First-principles data

PaGe3 in Pm-3m was studied in r²SCAN+rVV10, where its V/N equals 19.0 A^3/atom. ScCu4In in F-43m was studied in DFT-r2SCAN, where its E<sub>f</sub> equals -0.30 eV atom⁻¹. Within r²SCAN+rVV10, pyrochlore Y<sub>2</sub>Pt<sub>2</sub>O<sub>7</sub> is found to have a magnetic moment of 0.00 Bohr magnetons per atom. Within r²SCAN+rVV10, half-Heusler YPdSb is found to have a magnetic moment of 0.00 Bohr magnetons per atom.